DFT results

crystal	symmetry	functional	result	experiment
MnTl₂Te₃O₁₂	No. 166	r2SCAN shifted to the HSE06 gap	refractive index at long wavelengths 2.12; electronic permittivity 4.51; refractive index at 589 nm 2.21; birefringence at long wavelengths 0.071; birefringence at 589 nm 0.091; Abbe number 16	-
C17H13F3O2S	P-1	r2SCAN+rVV10 shifted to the HSE06 gap	refractive index at long wavelengths 1.77; electronic permittivity 3.14; refractive index at 589 nm 1.84; birefringence at long wavelengths 0.255; birefringence at 589 nm 0.309; Abbe number 14	-
NiMnP₂O₈	No. 146	r2SCAN+U shifted to the HSE06 gap	refractive index at long wavelengths 2.01; electronic permittivity 4.05; refractive index at 589 nm 2.19; birefringence at long wavelengths 0.040; birefringence at 589 nm 0.038; onset of direct absorption at 1 per μm 2.30 eV	-
Cs5FeO4	P21/c	r2SCAN+U+rVV10 shifted to the HSE06 gap	refractive index at long wavelengths 1.89; electronic permittivity 3.55; refractive index at 589 nm 1.95; birefringence at long wavelengths 0.048; birefringence at 589 nm 0.063; Abbe number 18	-
BaBPO5	P3221	r2SCAN shifted to the HSE06 gap	refractive index at long wavelengths 1.65; electronic permittivity 2.72; refractive index at 589 nm 1.66; birefringence at long wavelengths 0.017; birefringence at 589 nm 0.018; Abbe number 83	-
ammonium trifluoroberyllate	No. 14	r2SCAN+rVV10 shifted to the HSE06 gap	refractive index at long wavelengths 1.36; electronic permittivity 1.84; refractive index at 589 nm 1.36; birefringence at long wavelengths 0.010; birefringence at 589 nm 0.010; Abbe number 120	NH4BeF3 (phase not stated): refractive index = 1.34 (at 589 nm)
C₁₂H₁₂Cu₂N₈	No. 14	r2SCAN+rVV10 shifted to the HSE06 gap	refractive index at long wavelengths 1.87; electronic permittivity 3.51; refractive index at 589 nm 1.97; birefringence at long wavelengths 0.390; birefringence at 589 nm 0.475; Abbe number 8.7	-
cubic cesium europium trichloride	-	r2SCAN+rVV10 shifted to the HSE06 gap	refractive index at long wavelengths 1.66; electronic permittivity 2.75; refractive index at 589 nm 1.70; Abbe number 17; onset of direct absorption at 1 per μm 3.12 eV; calculated onset above band gap 0.19 eV	-
GaNaRb₂O₃	No. 12	r2SCAN shifted to the HSE06 gap	refractive index at long wavelengths 1.69; electronic permittivity 2.86; refractive index at 589 nm 1.72; birefringence at long wavelengths 0.030; birefringence at 589 nm 0.032; Abbe number 35	-
AuCaF₅	No. 2	r2SCAN shifted to the HSE06 gap	refractive index at long wavelengths 1.54; electronic permittivity 2.37; refractive index at 589 nm 1.56; birefringence at long wavelengths 0.185; birefringence at 589 nm 0.201; Abbe number 45	-
Ag₃TeS₃Br	No. 160	r2SCAN+rVV10 shifted to the HSE06 gap	refractive index at long wavelengths 2.55; electronic permittivity 6.48; refractive index at 589 nm 2.85; birefringence at long wavelengths 0.171; birefringence at 589 nm 0.266; onset of direct absorption at 1 per μm 2.31 eV	-
CuCe₂LiO₂Se₂	No. 115	r2SCAN shifted to the HSE06 gap	refractive index at long wavelengths 2.26; electronic permittivity 5.12; refractive index at 589 nm 2.34; birefringence at long wavelengths 0.063; birefringence at 589 nm 0.073; Abbe number 23	-